Simulation summary

| crystal | space group | system | theory | remark | result |
|---|---|---|---|---|---|
| (001)-oriented RuGeSi surface | P4/nmm | 21.5 Å film | r²SCAN+SOC | - | surface energy 1.15 J/m² |
| palladium tetrafluoride | Cmce | 2D sheet, 1 layer | r²SCAN+D3(BJ)-ATM | - | formation energy -1.24 eV per atom |
| (110)-oriented Pd₂LaGeSb surface | P4/nmm | 8.9 Å film | PET-OMat-S (machine-learned potential) | - | surface energy 0.87 J/m² |
| (010)-oriented MoTi₅C₆ surface | C2/m | 9.1 Å film | WC | - | work function 3.24 eV |
| (10-10)-oriented Mo₂HfN₃ surface | P6₃22 | 13.0 Å film | r²SCAN+SOC | doubtful: it includes the strain energy of another functional's geometry | surface energy 2.46 J/m² |
| CuLuO₃ | Pnma | - | DFT (r2SCAN) | - | computed smallest direct gap 0.512 eV |
| GeHfO₃ | R3m | Al_Ge, 1 in 7 | DFT (PBEsol) | - | net spin moment of the cell 1 μB; largest spin moment on one atom 0.143 μB |
| TiHf₅C₂N₄ | P-3m1 | V_Hf⁰ (site 1 of 3), 36-atom cell | DFT (r2SCAN) | - | mean outward shift of the defect site's first shell of neighbours 0.116 Å; largest shift of a host atom 0.143 Å |
| CoBa₂N₂ | - | (001)-oriented slab, about 13 Å thick (on the ordered crystal's own axes), with C for the outermost N | hybrid DFT (HSE06) | - | electron affinity 1.52 eV |
| (001)-oriented TeSe surface | P2₁2₁2₁ | 11.0 Å film | TASK | doubtful | density of states within about 0.2 eV of the Fermi level 0.233 states/eV per atom |
| orthorhombic perovskite calcium zirconate | - | Hf_Ca, 1 in 8 | hybrid DFT (HSE06) | doubtful: it includes the strain energy of another functional's geometry | substitution energy 4.03 eV |
| TlSe-type GaInSe₂ | I4/mcm | - | HISS | - | computed band gap 0.00 eV |
| CaGe2O5 | P-1 | Si substituting for O (site 1 of 5), 1 in 20 | DFT (PBEsol) | - | substitution energy 5.19 eV |
| AuAgS₂ | C2/m | - | hybrid DFT (HSE06) | - | computed smallest direct gap 1.613 eV |
| potassium tin tribromide | Cmcm | - | hybrid DFT (HSE06) | doubtful: it includes the strain energy of another functional's geometry | formation energy -1.29 eV per atom |
| Ag3Cu7 | P4mm | - | hybrid DFT (HSE06) | - | density of states within about 0.2 eV of the Fermi level 0.239 states/eV per atom |
| PdCuZnAl | P4mm | (110) surface, 12.9 Å film | DFT (r2SCAN) | - | mean distance to the nearest neighbour 2.530 Å; distance between the film's outermost nuclei 10.82 Å; shortest distance between two atoms 2.492 Å |
| Y2Rh2In | Immm | (010) surface, 11.6 Å film | SevenNet-l3i5 (machine-learned potential) | - | surface energy 1.26 J/m² |
| InGaAl2P4 | P2221 | Si substituting for P (next to 4 Al), 1 in 16 | SevenNet-l3i5+D3(BJ) (machine-learned potential) | - | substitution energy 2.17 eV |
| mercury selenide | P4₂/mnm | Ag_Hg, 1 in 16 | MS1 | doubtful | net spin moment of the cell 0.499 μB; largest spin moment on one atom 0.053 μB |
| Y₂NO | R-3m | As_N, 1 in 7 | DFT (PBEsol) | - | density of states within about 0.4 eV of the Fermi level 0.257 states/eV per atom |
| GeBi₂Te₄ | R-3m | Na_Ge, 1 in 4 | hybrid DFT (HSE06) | doubtful: it includes the strain energy of another functional's geometry | substitution energy -1.09 eV |
| Zn₂Hg₂CdTe₅ | I-4m2 | - | HISS | - | computed band gap 1.25 eV |
| (11-20)-oriented Al₂Cu₄AgNi surface | R3m | 4.1 Å film | DFT (r2SCAN) | - | work function 4.49 eV |
| Ag3AsS4 | Pmn21 | (100) surface, 7.7 Å film | DFT (PBEsol) | - | electron affinity 4.41 eV |
| Sc₃S₂ | R-3m | - | DFT (PBEsol) | - | bulk modulus 89 GPa |
| SrH₂S₂ | P-3m1 | V_H⁰, 45-atom cell | PBEsol+SOC | - | net spin moment of the cell 0.997 μB; largest orbital moment on one atom, in size 0.001 μB |
| (10-11)-oriented Pt₃Ca₄ surface | R-3m | 8.3 Å film | DFT (PBEsol) | - | work function 2.45 eV |
| SnGe3 | P2/m | - | DFT (r2SCAN) | - | volume 25.9 Å³ per atom |
| (110)-oriented AlNi₂Mo surface | P4/mmm | 7.6 Å film | r²SCAN+rVV10 | doubtful: it includes the strain energy of another functional's geometry | surface energy 2.52 J/m² |
| Cu₂MnTeO₆ | R3 | Mn_Cu⁰ (6-fold site), 40-atom cell | N12 | - | net spin moment of the cell 10 μB; largest spin moment on one atom 2.599 μB |
| AlGa₄As₄Sb | R3m | - | r²SCAN+rVV10 | - | formation energy -0.40 eV per atom |